{"formula": "rhombohedral CaBiO3", "sg": "R3, No. 146", "xc": "r2SCAN", "remark": "signs depend on the cell's orientation", "Pockels coefficient (r33) [pm/V]": 9.63, "Pockels coefficient (r13) [pm/V]": 8.43, "Pockels coefficient (r51) [pm/V]": 3.77, "Pockels coefficient (r22) [pm/V]": 2.36, "Pockels coefficient (r11) [pm/V]": 1.26, "Pockels coefficient (r41) [pm/V]": -0.92}